Calculated properties

With r²SCAN, we obtain for Ni9AlSi2 (nickel aluminum silicide) in P4/mmm, tetragonal an elastic modulus c11 of 336 GPa, an elastic modulus c12 of 171 GPa, an elastic modulus c13 of 173 GPa, an elastic modulus c33 of 336 GPa, an elastic modulus c44 of 145 GPa and an elastic modulus c66 of 146 GPa.

With r²SCAN, we obtain for GdCuS2 (gadolinium copper sulfide) in P21/c, monoclinic an elastic modulus c46 of -4.6 GPa.

Calculations on Hf3TaAl2C2 (hafnium tantalum aluminum carbide) in P3m1, trigonal with r²SCAN yield an elastic modulus c11 of 320 GPa, an elastic modulus c12 of 67.3 GPa, an elastic modulus c13 of 94.4 GPa, an elastic modulus c33 of 279 GPa, an elastic modulus c44 of 127 GPa and an elastic modulus c14 of -0.4 GPa.

Calculations on CuTaF6 (copper tantalum fluoride) in R-3, rhombohedral with r²SCAN yield an elastic modulus c15 of -1.5 GPa.

Calculations on Ca3ZrSi2O9 in P21/c with r²SCAN yield an elastic modulus c44 of 60.3 GPa, an elastic modulus c55 of 60.1 GPa, an elastic modulus c66 of 59.1 GPa, an elastic modulus c15 of 18.4 GPa, an elastic modulus c25 of -8.7 GPa and an elastic modulus c35 of 4.1 GPa.

With r²SCAN, we obtain for intermetallic VWMoCr in F-43m, cubic an elastic modulus c11 of 378 GPa, an elastic modulus c12 of 90.2 GPa and an elastic modulus c44 of 80.8 GPa.

With r2SCAN+rVV10, we obtain for InAsSe3 in C2/m, monoclinic an elastic modulus c46 of 6.2 GPa.

Calculations on K6InF12 in R-3 with r²SCAN yield an elastic modulus c11 of 46.0 GPa, an elastic modulus c12 of 23.8 GPa, an elastic modulus c13 of 18.2 GPa, an elastic modulus c33 of 42.4 GPa, an elastic modulus c44 of 8.8 GPa and an elastic modulus c14 of 1.5 GPa.

Calculations on Zr15N16 in P-1 with r²SCAN yield an elastic modulus c45 of -15.9 GPa, an elastic modulus c46 of 6.0 GPa and an elastic modulus c56 of -11.8 GPa.

With r²SCAN, we obtain for intermetallic Co2Ni4Pd3 in C2/m, monoclinic an elastic modulus c11 of 256 GPa, an elastic modulus c12 of 174 GPa, an elastic modulus c13 of 152 GPa, an elastic modulus c22 of 235 GPa, an elastic modulus c23 of 195 GPa and an elastic modulus c33 of 259 GPa.

With r²SCAN, we obtain for CuSc5Se4 (copper scandium selenide) in I4/m, tetragonal an elastic modulus c16 of -13.4 GPa.

Calculations on V5GaGe2 in I4/mcm with r²SCAN yield an elastic modulus c11 of 307 GPa, an elastic modulus c12 of 73.3 GPa, an elastic modulus c13 of 55.6 GPa, an elastic modulus c33 of 281 GPa, an elastic modulus c44 of 86.9 GPa and an elastic modulus c66 of 105 GPa.